Calculated properties

With DFT-r2SCAN, we obtain for an O atom (bonded to 3 Ga; 3.94 Å from the defect) at interstitial H (charge -1; as a hydroxyl; nearest metals Ga at 2.4 Å, Ga at 2.5 Å, Ga at 2.8 Å, Ga at 3.0 Å and Ga at 3.2 Å) in amorphous Ga-Zn mixed oxide with a molar Ga-to-Zn ratio of 5:1 (remark: such values missed their lab check; a learned potential made the glass; metals trap two of the electrons; includes a lasting rearrangement of the glass) a ¹⁷O QCC (C_Q) of 3.72 MHz and an electric field gradient asymmetry parameter of 0.11.